With PBEsol, we obtain for ScZnAlO4 (R3m) an atomic volume of 10.8 Å3/atom.